Simulation summary

zinc-blende CdS in F-43m, C on Cd's site
functional: HSE06
distance between C and its nearest neighbor S in the +2 charge state: 1.71 Å
C displacement from the ideal lattice site, charge state +2: 0.87 Å
distance between C and its nearest neighbor S in the +1 charge state: 1.78 Å
C displacement from the ideal lattice site, charge state +1: 0.72 Å
distance between C and its nearest neighbor S in the 0 charge state: 1.69 Å
C displacement from the ideal lattice site, charge state 0: 1.96 Å